Calculated properties

| Compound | Case | Functional | Remark | Result |
|---|---|---|---|---|
| rearranged amorphous Si$_{3}$N$_{4}$ with F and NH | one impact of a neutral 50 eV Ar atom, incident at 75° from the normal, on a line that passes 1.95 Å from F 0.4 Å below the top and 1.99 Å from H 0.7 Å above the top, slab at 0 K | r2SCAN molecular dynamics | not checked against measurements; one trajectory, not a mean; a learned potential made the glass | number of slab bonds that remain broken 0.00 |
| initially adsorbate-free p(2×2) asymmetric-dimer Si(100) slab with F added at an areal density of 13.5 nm⁻² | one impact of a neutral 25 eV Ne atom, incident at 0° to the surface normal, trajectory 0.72 Å from F (height 1.0 Å above the top) and 1.81 Å from Si (depth 0.2 Å below the top), 0 K slab | r2SCAN molecular dynamics | not checked against measurements; one trajectory, not a mean | number of unrestored bonds in the slab between the remaining atoms, after relaxing 4; number of bonds created between the surviving slab atoms after relaxation 4 |
| monolayer graphene in vacuum | one impact of a neutral 25 eV Ar atom, incident along the normal, aimed at a point 0.1 Å from the highest C atom, on a line that passes 0.10 Å from C at the top and 1.36 Å from C at the top, slab at 0 K | r2SCAN molecular dynamics | not checked against measurements; one trajectory, not a mean | number of slab bonds that remain broken 0.00 |
| low-quartz SiO$_{2}$(0001) with 9.7 geminal silanols per square nanometre, in which 6.3 OH per square nanometre have been exchanged for F | one impact of a neutral 50 eV Ar atom, incident along the normal, aimed at a point 0.1 Å from the highest Si atom, on a line that passes 1.10 Å from F 0.1 Å above the top and 1.50 Å from O 0.4 Å below the top, slab at 0 K | r2SCAN molecular dynamics | not checked against measurements; one trajectory, not a mean | number of unrestored bonds in the slab between the remaining atoms, after relaxing 3; number of bonds created between the surviving slab atoms after relaxation 4 |
| clean TiN(100) surface | one impact of a neutral 50 eV Ar atom, normal incidence, aimed at a point 0.1 Å from the middle of the widest gap between the top atoms, trajectory passing 1.40 Å and 1.58 Å from two topmost N atoms, slab at 0 K | r2SCAN molecular dynamics | not checked against measurements; one trajectory, not a mean | number of slab bonds that remain broken 0.00 |
| clean Ru(0001) | one impact of a neutral 35 eV Ar atom, impacting along the normal, in-plane distances 0.77 Å from the uppermost Ru and 1.30 Å from an Ru 2.0 Å below the top, at 0 K | r2SCAN molecular dynamics | not checked against measurements; one trajectory, not a mean | number of slab bonds that remain broken 0.00 |
| clean Al(111) | one impact of a neutral 25 eV Ar atom, normal incidence, aimed 0.1 Å from the topmost Al atom, impact parameters 0.10 Å to top-layer Al and 1.54 Å to Al lying 2.5 Å below the top, slab temperature 0 K | r2SCAN molecular dynamics | not checked against measurements; one trajectory, not a mean | number of unrestored bonds in the slab between the remaining atoms, after relaxing 19; number of bonds created between the surviving slab atoms after relaxation 5 |
| Mo(110)-(2×1)-O, 0.5 ML O in threefold hollow sites | one impact of a neutral 15 eV Ar atom, normal incidence, aimed 0.1 Å from the middle of the widest gap between the top atoms, path passing 1.57 Å from Mo 0.1 Å below the top and 1.60 Å from Mo 0.1 Å below the top, slab at 0 K | r2SCAN molecular dynamics | not checked against measurements; one trajectory, not a mean | number of slab bonds that remain broken 0.00 |